Calculated properties

With HSE06 hybrid DFT, we obtain for a Zr atom (bonded to 5 O at 2.00 to 2.37 Å and 1 H at 2.28 Å; bonded to the added H; 4.8 Å into the amorphous Hf0.5Zr0.5O2 from the SiO2/Hf0.5Zr0.5O2 interface nearest the channel's upper face) at interstitial H (charge -1; 4.4 Å into the amorphous Hf0.5Zr0.5O2 from the SiO2/Hf0.5Zr0.5O2 interface nearest the channel's lower face) in a stack of Hf₀.₅Zr₀.₅O₂/SiO₂ (IL)/Si(001) (remark: one small model of the interface; includes a wider rearrangement of the stack) a Zr IAO charge (ground state) of 1.59 e.